DFT results

Compound	Space group	Case	Functional	Remark	Isotropic hyperfine constant a of yttrium-89 [MHz]	Anisotropic ⁸⁹Y hyperfine parameter b (A∥ = a + 2b) [MHz]
cubic Y2O3	Ia-3	F on O's site next to N on O's site, charge -1, spin 1/2, about C1 symmetry, nucleus: Y with 6 O at 2.24 to 2.38 Å, 3.82 Å from the atom with the most spin	DD-PBE0 on HSE06 geometries	hardly checked against measurements for such a metal; this charge is never the stable one; the orbital term is left out, and may be large; the isotropic part lacks core polarization	-24.9	-2.89